Simulation summary

| Formula | Symmetry | Theory | Theoretical least direct gap [eV] | Theoretical band gap with spin-orbit coupling [eV] | Theoretical least direct gap with spin-orbit coupling [eV] |
|---|---|---|---|---|---|
| rhombohedral Ag2TlKBr6 | R3, No. 146 | HSE06 hybrid DFT | 1.28 | 1.26 | 1.27 |